anti-Ruddlesden-Popper Ca4Sb2O by LDA => hole effective mass (harmonic mean over directions) 0.244 m_e
Ba4Cl3F5 in Pm, No. 6 by PBEsol (remark: doubtful) => hole effective mass (harmonic mean over directions) 2.903 m_e